Computed values

Q: What does r2SCAN+rVV10 with HSE06 band edges give for a LiCl(100)/As₂Te₃(201) heterostructure?
A: The VBM of LiCl relative to As₂Te₃ is -2.95 eV and the CBM of LiCl relative to As₂Te₃ is 4.28 eV.

Q: What does r2SCAN+rVV10 with HSE06 band edges give for a SiGe(110)/CaGeN₂(110) heterostructure?
A: The VBM of SiGe relative to CaGeN₂ is 1.16 eV and the CBM of SiGe relative to CaGeN₂ is -1.84 eV.

Q: What does r2SCAN+rVV10 with HSE06 band edges give for an OsAl₂(001)/TbPO₄(110) heterostructure (remark: 4f levels left out)?
A: The VBM of OsAl₂ relative to TbPO₄ is 5.39 eV and the CBM of OsAl₂ relative to TbPO₄ is -1.48 eV.

Q: What does r2SCAN+rVV10 with HSE06 band edges give for Fm-3m Rb2S(110) on Fm-3m SnTe(110)?
A: The VBM of Rb₂S relative to SnTe is -1.51 eV and the CBM of Rb₂S relative to SnTe is 1.20 eV.

Q: What does r2SCAN+rVV10 with HSE06 band edges give for a cubic CdS(100)/RuSe₂(100) heterostructure?
A: The VBM of CdS relative to RuSe₂ is -0.798 eV and the CBM of CdS relative to RuSe₂ is 0.0855 eV.

Task: estimate the r2SCAN+rVV10 with HSE06 band edges result for a rhombohedral Al₂O₃(011̄2)/MgNb₂O₆(010) heterostructure.
Answer: VBM of Al₂O₃ relative to MgNb₂O₆ 0.682 eV and CBM of Al₂O₃ relative to MgNb₂O₆ 3.70 eV

Q: What does r2SCAN+rVV10 with HSE06 band edges give for a Li₂ZrF₆(101̄0)/TiO₂(100) (P4₂/mnm) heterostructure?
A: The VBM of Li₂ZrF₆ relative to TiO₂ is -2.13 eV and the CBM of Li₂ZrF₆ relative to TiO₂ is 3.48 eV.

Task: estimate the r2SCAN+rVV10 with HSE06 band edges result for a rhombohedral Al₂O₃(0001)/Ge(111) heterostructure.
Answer: VBM of Al₂O₃ relative to Ge -3.42 eV and CBM of Al₂O₃ relative to Ge 4.10 eV
Experimentally, the interface of Ge with Al2O3 has a conduction band offset of 2.1 eV (Al2O3's edge is the higher, ALD film, internal photoemission).

Q: What does r2SCAN+rVV10 with HSE06 band edges give for a BiOCl(001)/Sb₂S₃(100) heterostructure?
A: The VBM of BiOCl relative to Sb₂S₃ is -2.48 eV and the CBM of BiOCl relative to Sb₂S₃ is -0.900 eV.

Q: What does r2SCAN+rVV10 with HSE06 band edges give for an AgInSe₂(110)/CsF(110) heterostructure?
A: The VBM of AgInSe₂ relative to CsF is 3.00 eV and the CBM of AgInSe₂ relative to CsF is -3.46 eV.

Task: estimate the r2SCAN+rVV10 with HSE06 band edges result for a cubic CuI(110)/KDyS₂(101̄4) heterostructure (remark: 4f levels left out).
Answer: VBM of CuI relative to KDyS₂ 1.44 eV and CBM of CuI relative to KDyS₂ 0.838 eV

Q: What does r2SCAN+rVV10 with HSE06 band edges give for a NaCl(100)/InVO₄(011) heterostructure?
A: The VBM of NaCl relative to InVO₄ is 0.123 eV and the CBM of NaCl relative to InVO₄ is 2.16 eV.

Task: estimate the r2SCAN+rVV10 with HSE06 band edges result for I-42d AgInS2(110) on F-43m CdS(110).
Answer: VBM of AgInS₂ relative to CdS 0.587 eV and CBM of AgInS₂ relative to CdS -0.0696 eV

Task: estimate the r2SCAN+rVV10 with HSE06 band edges result for a MgI₂(0001)/WS₂(0001) heterostructure.
Answer: VBM of MgI₂ relative to WS₂ -1.31 eV and CBM of MgI₂ relative to WS₂ 1.32 eV

Task: estimate the r2SCAN+rVV10 with HSE06 band edges result for a Mg₂SiO₄(101)/Ge(100) heterostructure.
Answer: VBM of Mg₂SiO₄ relative to Ge -3.38 eV and CBM of Mg₂SiO₄ relative to Ge 2.73 eV

Task: estimate the r2SCAN+rVV10 with HSE06 band edges result for Fm-3m PbF2(111) on P21/m HfS3(001), fit 2.
Answer: VBM of PbF₂ relative to HfS₃ -0.784 eV and CBM of PbF₂ relative to HfS₃ 2.71 eV